Calculated properties

bare Ru(0001), HfCl4 adsorbed on a full inhibitor layer of 1-hexene (bound by BuCHCH2 → C6H11* + ½ H2; 4.4 per nm²), 1.57 nm² cell / transition-state theory on optB88-vdW//r²SCAN+rVV10 (remark: not checked against measurements; with estimated vibrations) / Arrhenius activation energy Ea,des for desorption of the intact molecule, T = 250 °C: 0.56 eV / base-10 logarithm of the rate constant for desorption of the intact molecule in s⁻¹ at 150 °C: 9.7 / base-10 logarithm of the rate constant for desorption of the intact molecule in s⁻¹ at 250 °C: 11.0 / base-10 logarithm of the rate constant for desorption of the intact molecule in s⁻¹ at 350 °C: 11.9
a-HfO2 slab with 6.7 surface OH per nm², tetrakis(dimethylamido)hafnium adsorbed on a full inhibitor layer of (dimethylamino)dimethyl(3,3,3-trifluoropropyl)silane (bound by SiMe2(C2H4CF3)(NMe2) + H* → SiC5H10F3* + C2H7N; 1.7 per nm²), 1.19 nm² cell / transition-state theory on rev-vdW-DF2//r²SCAN+rVV10 (remark: not checked against measurements; one patch of a glass that a learned potential made; with estimated vibrations) / base-10 logarithm of the rate constant for desorption of the intact molecule in s⁻¹ at 150 °C: 12.6
a-Al2O3 slab with 7.2 surface OH per nm², reaction SiH3Cl → SiH3* + Cl* (with one of the surface's OH pulled off it and onto the Si in the product's settled form, so that the unit has no bond to the surface), 1.11 nm² cell / optB88-vdW//r²SCAN+rVV10 (remark: not checked against measurements; a product has no bond to the surface, and might desorb; one patch of a glass that a learned potential made; the slab has a lower form) / reaction energy before product desorption, relative to the separated reactants, with the surface annealed: -1.07 eV
amorphous SiO2 with 4.1 OH per nm², tricarbonyl(trimethylenemethane)ruthenium adsorbed on a full inhibitor layer of (dimethylamino)dimethyl(3,3,3-trifluoropropyl)silane (bound by SiMe2(C2H4CF3)(NMe2) + H* → SiC5H10F3* + C2H7N; 2.1 per nm²), 1.45 nm² cell / ωB97M-V//r²SCAN+rVV10 (remark: not checked against measurements; one patch of a glass that a learned potential made; the slab has a lower form) / adsorption energy for molecular (undissociated) adsorption, negative if favorable: -0.65 eV